Simulation summary

Q: What does r2SCAN+D3(BJ) give for Cs2GeF2Cl4 (I4/mmm) (at 4 GPa)?
A: The ε_s is 4.9.

Task: estimate the r2SCAN result for In4S2TeSe3 (P1).
Answer: ε_s 11.5